Calculated properties

[r2SCAN meta-GGA] trigonal MgGe₂SeCl₄ in #156: shear modulus of elasticity = 8 GPa, Young's modulus = 21 GPa
[DFT-LDA] Sc2HfCO2 in P63/mmc: shear modulus of elasticity = 148 GPa, Young's modulus = 361 GPa